Computed values

| Crystal | Space group | Theory | Remark | Result |
|---|---|---|---|---|
| RbCsS | R-3m, no. 166 | DFT-PBEsol | doubtful | direction-averaged hole mass m_h (harmonic mean) 2.427 m0 |
| Be3CdSeTe3 | Amm2, no. 38 | r2SCAN+SOC | - | direction-averaged hole mass m_h (harmonic mean) 0.295 m0 |
| MgLiTeI | R3m, no. 160 | DFT-PBEsol | doubtful | direction-averaged hole mass m_h (harmonic mean) 0.480 m0 |
| Cs2MgGeTe4 | I-42m | DFT-PBEsol | - | direction-averaged hole mass m_h (harmonic mean) 0.475 m0; Hill shear modulus 8.17 GPa; modulus of elasticity (Hill average) 21.16 GPa; single-crystal elastic constant C11 29.52 GPa; single-crystal elastic constant C12 10.12 GPa |
| KBa2InBr6 | R3 | r2SCAN+SOC | doubtful | direction-averaged hole mass m_h (harmonic mean) 4.541 m0 |
| CdIn2F4 | I4/mmm, no. 139 | vdW-DF2 | doubtful | direction-averaged hole mass m_h (harmonic mean) 1.294 m0 |
| CaAl2Te4 | I422 | PBEsol+D3(BJ) | - | direction-averaged hole mass m_h (harmonic mean) 0.258 m0 |
| Be5CaAs4 | P-3m1, no. 164 | DFT-PBEsol | doubtful: the gap is so narrow that the bands may be inverted | direction-averaged hole mass m_h (harmonic mean) 0.261 m0 |
| Zn3Pb3Te5Se | Cm, no. 8 | rVV10 | - | direction-averaged hole mass m_h (harmonic mean) 0.280 m0; Hill shear modulus 10.58 GPa; modulus of elasticity (Hill average) 27.65 GPa; maximum phonon frequency at Γ (simulation cell) 218.9 cm⁻¹; energy of mixing ΔE_mix (reference states: PbZnSe2 and PbZnTe2, both in space group R3m) -1.700 meV atom⁻¹; polycrystalline Poisson's ratio ν (Hill average) 0.307 |
| BaCaMgTe3 | Cmcm | DFT (r2SCAN) | - | direction-averaged hole mass m_h (harmonic mean) 0.499 m0 |
| ZnAgLiBr4 | I-4, no. 82 | DFT (LDA) | - | direction-averaged hole mass m_h (harmonic mean) 0.774 m0; energy of mixing ΔE_mix (reference states: Ag2ZnBr4 and Li2ZnBr4, both in space group I-4) 0.433 meV atom⁻¹ |
| Al4InPAs4 | R3m, no. 160 | OFR2 | - | direction-averaged hole mass m_h (harmonic mean) 0.281 m0 |
| Sc2SnS4 | C2/m | r2SCAN+SOC | - | direction-averaged hole mass m_h (harmonic mean) 0.546 m0 |
| Ga4HgAs4S | R3m, no. 160 | r2SCAN+D3(BJ) | - | direction-averaged hole mass m_h (harmonic mean) 0.125 m0 |
| Tl3ClBr2 | P-3m1, no. 164 | WC | doubtful | direction-averaged hole mass m_h (harmonic mean) 0.460 m0 |
| lithium indium disulfide | R-3m, no. 166 | v2-sregTM | doubtful | direction-averaged hole mass m_h (harmonic mean) 0.737 m0 |
| diarsenic pentasulfide | Fdd2, no. 43 | SCAN+rVV10 | - | direction-averaged hole mass m_h (harmonic mean) 0.967 m0 |
| Zn4CdSTe4 | Imm2, no. 44 | SG4 | - | direction-averaged hole mass m_h (harmonic mean) 0.199 m0 |
| MgSrNH | R3m, no. 160 | DFT (r2SCAN) | doubtful | direction-averaged hole mass m_h (harmonic mean) 2.050 m0 |
| Pt2ZrO6 | P-31m, no. 162 | DFT-PBEsol | doubtful: two programs disagree under PBEsol | direction-averaged hole mass m_h (harmonic mean) 2.107 m0 |
| In2AlGaB2As6 | P1 | DFT (LDA) | - | direction-averaged hole mass m_h (harmonic mean) 0.099 m0 |
| La2InGaO6 | R-3 | r2SCAN+D3(BJ) | doubtful | direction-averaged hole mass m_h (harmonic mean) 1.498 m0 |
| Zn2MgSSe2 | Cmc21, no. 36 | HLE17 | - | direction-averaged hole mass m_h (harmonic mean) 0.577 m0 |
| ZnPSe2S | P-1 | r2SCAN+rVV10 | doubtful | direction-averaged hole mass m_h (harmonic mean) 0.657 m0 |
| Cu2TlAlS4 | I-4 | hybrid DFT (HSE06) | - | direction-averaged hole mass m_h (harmonic mean) 0.421 m0 |
| BiCa4S2Br | I4/mmm, no. 139 | DFT-PBEsol | - | direction-averaged hole mass m_h (harmonic mean) 0.343 m0; Hill shear modulus 28.74 GPa; modulus of elasticity (Hill average) 70.91 GPa; single-crystal elastic constant C11 105.2 GPa; single-crystal elastic constant C12 16.23 GPa; single-crystal elastic constant C13 16.08 GPa |
| Li2MgThTe4 | P2/m | DFT-PBEsol | doubtful | direction-averaged hole mass m_h (harmonic mean) 0.524 m0 |
| ScLuSe2BrCl | Pmm2, no. 25 | r2SCAN+D3(BJ) | doubtful | direction-averaged hole mass m_h (harmonic mean) 0.609 m0 |
| Zn4TaNbN6 | C2 | DFT (r2SCAN) | - | direction-averaged hole mass m_h (harmonic mean) 0.721 m0 |
| Al2SSe2 | I41md, no. 109 | DFT (r2SCAN) | - | direction-averaged hole mass m_h (harmonic mean) 0.557 m0; maximum phonon frequency at Γ (simulation cell) 503.7 cm⁻¹ |
| MgPb2SnTe3S | Pm | r2SCAN+rVV10 | doubtful: the gap is so narrow that the bands may be inverted | direction-averaged hole mass m_h (harmonic mean) 0.092 m0 |
| Be4Se3O | P-43m, no. 215 | DFT-PBEsol | - | direction-averaged hole mass m_h (harmonic mean) 0.459 m0; Hill shear modulus 65.81 GPa; modulus of elasticity (Hill average) 161.2 GPa; maximum phonon frequency at Γ (simulation cell) 645.4 cm⁻¹; energy of mixing ΔE_mix (reference states: BeSe and BeO, both in space group F-43m) 250.9 meV atom⁻¹; polycrystalline Poisson's ratio ν (Hill average) 0.225 |